* diamond cubic Si in Fd-3m, Se on Si's site next to interstitial H, net spin 0 μB at charge +1 and 1 μB at charge 0: HSE06 hybrid DFT (remark: depends on the cell's size; such barriers missed their lab check, and real ones can be far lower) nonradiative electron capture barrier in the Marcus approximation, charge state +1 before capture 0.00 eV
* monoclinic HfO2 in P21/c, Rh on Hf's site, net spin 1 μB at charge -2 and 0 μB at charge -3, in a metastable form at charge -3: DD-r2SCAN (remark: a lower electronic state was found; one vibration describes it poorly; the host also self-traps holes; such barriers missed their lab check, and real ones can be far lower) activation barrier for capture of a hole at charge -3, Marcus model 1.45 eV
* beta-Si3N4, As_Si center, spin state with total moment 1 μB for defect charge 0 and 0 μB for defect charge -1, metastable form of the defect at charge 0: HISS (remark: it has rearranged away from the named sites; one charge is never the lowest (negative U); such barriers missed their lab check, and real ones can be far lower) activation barrier for capture of a hole at charge -1, Marcus model 0.39 eV
* 4H-SiC, Fe_i center, spin state with total moment 3 μB for defect charge +1 and 2 μB for defect charge 0, metastable form of the defect at charge +1: HISS (remark: such barriers missed their lab check, and real ones can be far lower) nonradiative electron capture barrier in the Marcus approximation, charge state +1 before capture 0.77 eV, activation barrier for capture of a hole at charge 0, Marcus model 1.67 eV